DFT results

TiHf$_{3}$C$_{4}$ in R-3m, #166 by r2SCAN => density 10.99 g/cm³, energy above competing phases 34 meV/atom, cohesive energy 7.80 eV/atom, states at Fermi level 0.12 per eV per atom
AlPt$_{2}$Mg in P4/mmm, #123, (102) surface plane by r2SCAN => work function 4.67 eV
Sr2Ir3O8 in C2/m, (100) surface by r2SCAN => adsorption energy of H2O by r2SCAN -1.10 eV, adsorption energy of NH3 by r2SCAN -0.94 eV, adsorption energy of H2O less that of NH3 by r2SCAN -0.159 eV
Sc$_{5}$AsSe$_{4}$ in Immm, #71 by PBEsol => shear modulus 48 GPa, Young's modulus 123 GPa